Computed values

| compound | space group | system | method | remark | result |
|---|---|---|---|---|---|
| SrMnRhO6 | P312 | - | r2SCAN | - | F_vib(50 K) 68 meV atom⁻¹; F_vib(100 K) 66 meV atom⁻¹; F_vib(200 K) 57 meV atom⁻¹; F_vib(298 K) 41 meV atom⁻¹; F_vib(600 K) -44 meV atom⁻¹; F_vib(1000 K) -212 meV atom⁻¹ |
| huntite-type yttrium gallium borate | R32 | electrons | HSE06 + SOC | - | thermoelectric power (TEP) at 900 K with doping of 1e+18 per cubic centimetre -652 μV/K; thermoelectric power (TEP) at 900 K with doping of 1e+19 per cubic centimetre -455 μV/K; thermoelectric power (TEP) at 900 K with doping of 1e+20 per cubic centimetre -268 μV/K; thermoelectric power (TEP) at 900 K with doping of 1e+21 per cubic centimetre -111 μV/K |
| YCu3V4O12 | C2/m | - | r2SCAN+U | without LO-TO splitting | highest-frequency Γ mode without LO–TO splitting 649 cm-1 |
| Ca2InNbO6 | P21/c | holes | r2SCAN + SOC | - | thermoelectric power (TEP) at 300 K with doping of 1e+18 per cubic centimetre 775 μV/K; thermoelectric power (TEP) at 300 K with doping of 1e+19 per cubic centimetre 576 μV/K; thermoelectric power (TEP) at 300 K with doping of 1e+20 per cubic centimetre 378 μV/K; thermoelectric power (TEP) at 300 K with doping of 1e+21 per cubic centimetre 184 μV/K |
| Cu3Mg2SbO6 | R-3c | at a temperature of 300 K | r2SCAN | - | phonon thermal conductivity 15 W m-1 K-1; κ_L (isotopically pure) 15 W m-1 K-1; lattice thermal conductivity of a polycrystal with 100 nm grains 8.2 W m-1 K-1; lattice thermal diffusivity α_L 5.7 mm²/s; isochoric heat capacity per unit volume 2.66 MJ/(m³ K); heat-capacity-weighted phonon–phonon linewidth in per cent of frequency 1.1 |
| Al2WO6 | P42/mnm | at a temperature of 600 K | r2SCAN | - | median free path of the heat carriers 19 nm; median velocity of the phonons responsible for heat conduction 3.6 km s⁻¹; median relaxation time τ of the heat carriers 5.2 ps |
| Ag6BiF12 | P-1 | - | r2SCAN | - | mean force-constant self-term for Ag 118 N/m; mean force-constant self-term for Bi 207 N/m; mean force-constant self-term for F 65 N/m |
| Cu2ZnSiS4 | Pmn21 | electrons | HSE06 + SOC | - | peak thermoelectric power factor per relaxation time at 300 K for a thermopower magnitude of 100 μV/K or more 2.1 ×10¹⁰ W/(m K² s); peak thermoelectric power factor per relaxation time at 600 K for a thermopower magnitude of 100 μV/K or more 29 ×10¹⁰ W/(m K² s) |
| Rb2YBiSe4 | P2/m | at a temperature of 300 K | r2SCAN+rVV10 | - | phonon thermal conductivity 1.9 W m-1 K-1; κ_L (isotopically pure) 2.0 W m-1 K-1; lattice thermal conductivity of a polycrystal with 100 nm grains 1.5 W m-1 K-1; lattice thermal diffusivity α_L 1.5 mm²/s; isochoric heat capacity per unit volume 1.31 MJ/(m³ K); heat-capacity-weighted phonon–phonon linewidth in per cent of frequency 2.4 |
| Li2CdSiS4 | Pmn21 | at 600 K | r2SCAN | - | phonon thermal conductivity 2.3 W m-1 K-1; κ_L (isotopically pure) 2.3 W m-1 K-1; lattice thermal conductivity of a polycrystal with 100 nm grains 1.4 W m-1 K-1; lattice thermal diffusivity α_L 1.2 mm²/s; isochoric heat capacity per unit volume 1.92 MJ/(m³ K); heat-capacity-weighted phonon–phonon linewidth in per cent of frequency 4.0 |
| LuY7O12 | I212121 | at a temperature of 300 K | r2SCAN | - | phonon frequency below which 50% of the heat is carried for a grain size of 100 nm 72 cm-1; phonon frequency below which 90% of the heat is carried for a grain size of 100 nm 175 cm-1 |
| CdI2-type magnesium dichloride | - | - | r2SCAN+rVV10 | - | Mg phonon band center 246 cm-1; Cl phonon band center 185 cm-1 |